Computed values

According to ωB97X-D3(BJ), gaseous SOBr2⁻ (doublet, anion of: thionyl bromide) has a ZPVE of 0.127 eV.
At the one-shot HSE06 on r2SCAN+rVV10 orbitals and geometries level, a free-standing (101) film of 6 cation layers cut from rutile (P42/mnm) GeO2 (2×1 cell, with 1 H2O taken up on each face per 46 Å² cell) (remark: not checked against measurements; sensitive to the arrangement of H; the k-mesh can miss a band edge) shows an electron affinity from the bulk CBM, averaged over both surfaces of 5.07 eV.
At the PBEsol + Boltzmann transport with a constant relaxation time level, LaCoGe3 in I4mm (r2SCAN structure) (remark: the same calculation in r2SCAN missed its lab check on Hall coefficients for a constant mean free path) shows an ordinary Hall coefficient R0 at 295 K in a weak field parallel to a (negative for electron-like carriers) of 2.88 ×10⁻¹⁰ m³/C, a low-field ordinary Hall coeff. (295 K, B ∥ c, n-type negative) of 3.56 ×10⁻¹⁰ m³/C and an orientation-averaged normal Hall coefficient at 295 K (low field, negative for n-type conduction) of 3.10 ×10⁻¹⁰ m³/C.
At the DFT (PBEsol) level, randomly placed interstitial O atoms in Ru in P63/mmc (3.1 per 100 lattice sites) shows a typical nearest-neighbour O–O separation of 4.54 Å, a typical shortest O–Ru distance for each O atom of 1.88 Å and a typical nearest-neighbour Ru–Ru separation of 2.58 Å.
According to DFT (r2SCAN), substitutional N on the O site (N_{O}) in ZnInGaO4 (IGZO) in R3m, no. 160 (ordered approximation, O position with 3 Ga + 1 Zn in the first coordination shell, net defect charge -1) has a shortest N–Ga distance around N (×3) of 1.88 Å, a N–Ga bond-stretching stiffness for each of the 3 Ga atoms closest to N of 12.8 eV/Å², a distance between N and its nearest Zn neighbour of 2.25 Å and a N–Zn stretching force constant for the nearest Zn atom of 0.4 eV/Å².
According to PBEsol (partly with r2SCAN force constants) + T-matrix and Boltzmann transport, Cr at a substitutional site (Cr_{Ge}) in diamond-cubic germanium (q = -1, 2S = 3, no scattering by free electrons or holes) (remark: the same calculation in r2SCAN missed its lab check on dopants that give free carriers; leaves out scattering by the defect's spin or reorientation; from a small supercell, whose images affect the defect strongly; the host's gap nearly or wholly closes in this functional) has a critical defect density nc for a 10% loss of lattice thermal conductivity (LTC) at 300 K of 1.5e+18 per cm³ and a critical defect density nc for a 50% loss of lattice thermal conductivity (LTC) at 300 K of 4.8e+19 per cm³.
According to HSE06 + Boltzmann transport with a constant mean free path, intermetallic YNiAl3 in Pnma, no. 62 (r2SCAN cell and atomic positions, with c > a > b) (remark: the same calculation in r2SCAN missed its lab check; a component's sign depends on the scattering that is assumed; so anisotropic that a polycrystal's value can lie far from the mean) has an ordinary Hall coefficient R0 at 295 K in a weak field parallel to a (negative for electron-like carriers) of 2.57 ×10⁻¹⁰ m³/C, a low-field ordinary Hall constant at 295 K for a field applied along the b direction (positive if hole-like) of 6.52 ×10⁻¹⁰ m³/C, a low-field ordinary Hall coeff. (295 K, B ∥ c, n-type negative) of -0.372 ×10⁻¹⁰ m³/C and an orientation-averaged normal Hall coefficient at 295 K (low field, negative for n-type conduction) of 2.90 ×10⁻¹⁰ m³/C.
At the ωB97M-V//ωB97X-D3(BJ) level, the gas-phase dissociation SeCl(SMe) → Se(SMe) + Cl (remark: not checked against measurements) shows a 0 K bond dissociation energy of 2.38 eV.
According to r2SCAN-D4//ωB97X-D3(BJ), the gas-phase dissociative electron attachment e⁻ + C5Me5 → C9H12 (SMILES CC1=C(C)C(C)=C(C)[C]1) + CH3⁻ (parent molecule: pentamethylcyclopentadienyl radical) (remark: not checked against measurements) has a thermochemical threshold at 0 K of 4.32 eV.
According to HSE06 on r2SCAN+rVV10 geometries, wurtzite GaN with Ta replacing Ga at the 180° domain wall on (10-10) (zigzag inversion domain boundary (IDB*), charge state q = +2, one defect per 99 Å² of wall, planar wall motion) (remark: not checked against measurements; uncorrected for its images' field, which can attract the wall) has an activation energy for the domain wall to step through the defect (easier direction) of 2.679 eV, a domain-wall step barrier through the defect, harder direction of 2.897 eV, a ΔE_barrier for the DW to pass the defect, overall, easier direction of 3.625 eV and a maximum cumulative energy rise as the domain wall passes the defect, harder direction of 3.697 eV.
At the PBEsol + defect scattering theory level, Cl substituting for Ti in an off-center position in Al3Ti (titanium trialuminide) in I4/mmm, no. 139 (D0₂₂ phase) (remark: not checked against measurements) shows a Tr(Δρ0)/(3c) (c → 0) of 41.9 μΩ cm per at.%.
At the optB88-vdW//rev-vdW-DF2 level, intermetallic ZrZn22 in Fd-3m, no. 227 (remark: not checked against measurements) shows a heat of formation of -0.06 eV per atom.
At the ωB97M-V//ωB97X-D3(BJ) level, gaseous AuCl(CO) (name: carbonylchlorogold) (remark: not checked against measurements) shows a vertical ionisation energy (VIE) of 10.39 eV, an adiabatic ionization potential of 10.32 eV, a vertical electron affinity (VEA) of 0.48 eV, an EA_ad of 0.80 eV and an anion vertical detachment energy of 1.77 eV.
At the rev-vdW-DF2 level, Mo ad-cluster of 2 atoms on a freestanding MoS2 sheet one layer thick, lacking one in 16 of its top S atoms (most stable configuration found, no reaction with the surface) (remark: the same calculation in r2SCAN+rVV10 missed its lab check; each separated part has a vacancy of its own; rests on an intact structure that is metastable against reacting with the surface; the flat form isn't level) shows an average adatom–adatom binding energy per atom of the cluster, isolated-adatom reference (positive = attractive) of 0.20 eV and an E_(N−1) + E1 − EN (adsorbed clusters and isolated adatom) of 0.41 eV.
According to RPBE//r2SCAN+rVV10, the reaction OH* + Hacac → acac* + H2O (Hacac = acetylacetone (enol)) on native-oxide model for ruthenium consisting of a disordered RuO2 layer on Ru(0001) with 3.8 OH per square nanometre (1.57 nm² supercell) (remark: not checked against measurements; its electronic state is in doubt; one patch of a glass that a learned potential made) has a reaction energy to the adsorbed products, relative to the separated reactants of 1.18 eV, a ΔE_rxn (separated reactants → separated products) of 0.98 eV and an energy of desorption of the volatile product of -0.20 eV.
At the HSE06 on r2SCAN geometries level, an O atom (bonded to 1 In, 2 Ga and 1 Zn at 1.93 to 2.16 Å) in a-In–Ga–Zn–O with cation ratio In:Ga:Zn = 2:2:1 (non-defective cell, melt-quench realization 3) (remark: such values missed their lab check; a learned potential made the glass) shows a ¹⁷O C_Q of 3.74 MHz.
At the DFT (r2SCAN) level, Co on N's site in TiN in Fm-3m (rich limits set by the pure elements or spontaneous vacancies, ignoring other compounds) (remark: not checked against measurements) shows a dissolution energy of Co from bulk Co (Ti-rich) of 3.14 eV and a dissolution energy of Co from bulk Co (N-rich) of 5.36 eV.
According to LC-ωPBE-D3(BJ)/SMD//B3LYP-D4 with no outer waters, the aqueous conversion of [SiF3(OH)(H2O)] (trigonal bipyramidal, singlet) to [SiF3(OH)] (tetrahedral, singlet) (balanced with H2O(l)) (remark: not checked against measurements) has a ΔG° at 25 °C of -13.1 kJ mol⁻¹.
At the DFT (r2SCAN) level, an O atom (bonded to 3 Zn; 2.98 Å from the defect) at an O vacancy holding one H (charge -1; as H on metal; the missing O was bonded to 4 Zn; nearest metals Zn at 1.1 Å, Zn at 1.6 Å, Zn at 2.2 Å, Zn at 3.2 Å and Zn at 3.3 Å) in a-In–Ga–Zn–O with cation ratio In:Ga:Zn = 1:1:4 (remark: not checked against measurements; a learned potential made the glass; metals trap two of the electrons, and in HSE06 such forms are almost never as stable as charge +1; includes a lasting rearrangement of the glass; without the cell's charged background, about 0.2 eV higher per unit of positive charge; with the core hole its sign may differ) shows an initial-state O 1s core-level shift (CLS) from the mean O binding energy in the defect-free film of -0.51 eV and an O 1s binding energy shift in the initial-state approximation, relative to the same atom without the defect of -0.04 eV.
According to DFT (r2SCAN), an O atom (bonded to 3 In and 1 Ga; 3.30 Å from the defect) at interstitial H (charge -1; as a hydroxyl; nearest metals Ga at 2.4 Å, In at 2.4 Å, Ga at 2.4 Å, In at 2.7 Å and Ga at 2.7 Å) in amorphous In-Ga oxide (In:Ga = 2:1) (remark: such values missed their lab check; a learned potential made the glass; the structure isn't a minimum in HSE06; metals trap two of the electrons, and in HSE06 such forms are almost never as stable as charge +1) has a ¹⁷O C_Q of 3.33 MHz and an EFG asymmetry parameter η of 0.41.
At the DFT (r2SCAN) level, interstitial Pb in amorphous Al2O3 (charge state +4, EF at midgap, averaged over the lowest-energy site of each cell) (remark: not checked against measurements; a learned potential made the glass) shows a formation energy with μ_Pb = E(bulk Pb) of 7.17 eV and a solution energy referenced to the isolated Pb atom of 4.36 eV.
At the rev-vdW-DF2//r2SCAN+rVV10 level, the reaction Al* + PMe3(g) → Al(PMe3)* at a top Al atom (originally bonded to 5 F) on amorphous-state AlF3 (1.39 nm² surface cell) (remark: not checked against measurements; a state may be metastable; one site of one small amorphous model) shows a reaction energy of the ligand uptake step of -1.08 eV.
At the r2SCAN+rVV10 level, tetrakis(ethylmethylamido)hafnium adsorbed on hydroxylated monoclinic ZrO2(-111) with 4.5 bridging OH nm⁻² (1.33 nm² supercell) (remark: includes a rearrangement of the surface) shows a minimum Hf(molecule)–O(surface) distance of 2.17 Å, a minimum N(molecule)–Zr(surface) distance of 2.43 Å, a minimum N(molecule)–H(surface) distance of 2.37 Å, a maximum Hf-N bond elongation upon adsorption of 15 % and a net QTAIM (Bader) charge of the adsorbed species of 0.04 e.
According to DFT (r2SCAN), the Ge–F complex (Ge_{Ga}–F_{i}) in wurtzite gallium(III) nitride (q = 0) (remark: such values missed their lab check, which had only other elements) has an initial-state Ga 2p core-level binding-energy shift relative to the perfect crystal, averaged over 2 atoms 2.5 Å from the defect center of -0.04 eV, an initial-state Ga 2p core-level binding-energy shift relative to the perfect crystal, averaged over 2 atoms 2.7 Å from the defect center of 0.14 eV, an initial-state Ga 2p core-level binding-energy shift relative to the perfect crystal, averaged over 2 atoms 3.4 Å from the defect center of 0.04 eV, an initial-state Ga 2p core-level binding energy shift relative to the pristine crystal for an atom 3.5 Å from the defect center of -0.03 eV, an initial-state Ga 2p core-level binding energy shift relative to the pristine crystal for an atom 4.0 Å from the defect center of 0.16 eV and an initial-state Ga 2p core-level binding-energy shift relative to the perfect crystal, averaged over 2 atoms 4.8 Å from the defect center of -0.21 eV.
At the r2SCAN + T-matrix and Boltzmann transport level, a H interstitial (H_{i}) in cubic indium(III) arsenide in F-43m, no. 216 (defect charge +1, carrier-phonon scattering not included) (remark: this method missed its lab check on dopants that give free carriers; the defect's scattering is probably a little low; the host's gap nearly or wholly closes in this functional; rough, as an atom is too loosely held to be harmonic) shows a 300 K lattice thermal conductivity at a defect density of 1E17 cm-3 of 24.1 W/m-K, a lattice thermal conductivity (LTC) with 1 × 10^18 defects/cm^3 at T = 300 K of 23.6 W/m-K, a lattice thermal conductivity κl (300 K, 1e19 defects/cm³) of 20.3 W/m-K, a κ_latt(300 K) at a defect concentration of 1×10²⁰ cm⁻³ of 12.4 W/m-K and a lattice thermal conductivity κL (300 K, 1e21 defects/cm³) of 5.54 W/m-K.
According to rev-vdW-DF2 on r2SCAN+rVV10 geometries, one yttrium atom on a free-standing, defect-free graphene sheet (remark: the same calculation in r2SCAN+rVV10 missed its lab check) has a binding strength at the deepest site, measured from the isolated atom (positive if bound) of 1.70 eV and an energy of the transition state for crossing the sheet, with the free atom as zero of 6.76 eV.
At the optB88-vdW//rev-vdW-DF2 level, the reaction BCl* + H* → HCl* + B* on Mo(321) (remark: not checked against measurements) shows a reaction energy at infinite separation of the adsorbed species of 2.01 eV.
According to RPBE, cluster of 6 Ni atoms on Cu(100) (most stable configuration found, no reaction with the surface) (remark: the same calculation in r2SCAN+rVV10 missed its lab check; a larger cell may hold a lower, longer shape) has an energy to split into supported clusters of 4 and 2 atoms of 0.85 eV.
At the r2SCAN+rVV10 level, a freestanding (-111)-oriented monoclinic Hf0.5Zr0.5O2 (P21/c) thin film with a thickness of 6 cation layers (Hf and Zr in alternate planes, bare, doped with 2 Y for Hf and 1 O vacancy per 44 Å² cell, dopants in the middle layers) (remark: not checked against measurements) shows a solution energy relative to bixbyite Y2O3 and monoclinic HfO2 of 0.749 eV per Y and an absolute difference in vacuum-level step between the doped and undoped films of 0.43 eV.
According to DFT (r2SCAN), a freestanding 1.9-nm-thick (110)-oriented thin film of RuAl (ruthenium monoaluminide) in Pm-3m, no. 221 (9-atomic-layer slab, ordered F adsorption on the top side at 7.9 × 10¹⁴ atoms/cm², conduction along [001] at 300 K, site-projected within atomic spheres) has a proportion of the total ballistic conductance G_bal in the fluorine adlayer of 0.3 %, a fraction of the ballistic conductance carried by layer 1 from the top (Al/Ru) of 10.9 %, a fraction of the ballistic conductance carried by layer 2 from the top (Al/Ru) of 11.2 %, a fraction of the ballistic conductance carried by layer 3 from the top (Al/Ru) of 9.4 %, a fraction of the ballistic conductance carried by layer 4 from the top (Al/Ru) of 11.9 % and a fraction of the ballistic conductance carried by layer 5 from the top (Al/Ru) of 11.3 %.
At the HSE06 (partly with r2SCAN force constants) + 3- and 4-phonon and isotope scattering level, zinc-blende GaP in F-43m (remark: not checked against measurements) shows a mean inverse phonon lifetime at 0.5 THz and 300 K of 0.73 ns⁻¹, a mean inverse phonon lifetime at 1 THz and 300 K of 5.0 ns⁻¹, a mean inverse phonon lifetime at 1.5 THz and 300 K of 3.4 ns⁻¹, a mean inverse phonon lifetime at 2 THz and 300 K of 3.5 ns⁻¹ and a mean inverse phonon lifetime at 3 THz and 300 K of 24 ns⁻¹.
According to r2SCAN-D4//ωB97X-D3(BJ), the gas-phase ligand substitution of the iridium acetylacetonate complex Ir(acac)(CO)2 with BCl3 yielding IrCl(CO)2 and BCl2OC(CH3)(CHC(CH3)(O)) (acac: acetylacetonate) (remark: not checked against measurements) has a singlet TS enthalpy at 298 K with respect to the isolated reactants (step 2 of 2) of -7.5 kJ mol⁻¹.